First-principles data

formula; space group; system; measured; functional; remark; result
Ru3CoAl4; P4/mmm; Pt substituting for Co, 1 in 4; -; optB86b-vdW; -; density of states within about 0.4 eV of the Fermi level 0.655 states/eV per atom
fergusonite YTaO4; C2/c; point defect H(O) (3-fold site), 1-in-16 replacement; -; OFR2; -; net spin moment of the cell 1 μB
As2SSe2; P-1; Si substituting for As (next to 3 Se), 1 in 12; undoped As2SSe2 (amorphous): optical gap 1.62 eV (298 K, photon energy where absorption coefficient is about 8 cm-1, optical transmission); HSE06+D3(BJ); -; "calculated widest gap near the Fermi level 0.487 eV; calculated gap between filled and empty levels 0.000 eV"
Co3 Mn2 Si1; Cmmm; -; -; PET-OMat-S (machine-learned potential); -; formation energy -0.30 eV/atom
Ag2 Sr1 Te2; C2/c; -; -; r2SCAN+D3(BJ)-ATM; -; formation energy -0.79 eV/atom
Ba4 O3; P-43m; -; -; AM05; -; "shear modulus (Hill average) 11.11 GPa; Young's modulus (Hill average) 30.50 GPa; elastic constant C11 47.65 GPa; elastic constant C12 35.87 GPa; elastic constant C44 16.98 GPa; Poisson's ratio (Hill average) 0.372"
Hf1 N5 Ti2 V2 (110) surface; I4/mmm; 8.5 Å thick; -; TM; -; density of states within about 0.2 eV of the Fermi level 0.540 states/eV per atom
Pd1 Sn3 Sr2; Fmmm; point defect Li(Pd), 1-in-4 replacement; -; HSE; -; substitution energy 0.69 eV
Pt1 S3 Se5 Sn3; P3m1; point defect Bi(Pt), 1-in-4 replacement; -; rVV10; -; substitution energy 0.79 eV
MnSbTe; P3m1; sheet, 1 layer; -; LDA; -; net magnetic moment 0.89 μB/atom
Ba3Ti2MnO9; P-3m1; -; -; r2SCAN+rVV10; -; largest spin moment on one atom 2.626 μB
Pd5 Se2 Sn1; I4/mmm; 2D sheet, layer count 1; -; LDA; doubtful: it includes the strain energy of another functional's geometry; formation energy -0.38 eV/atom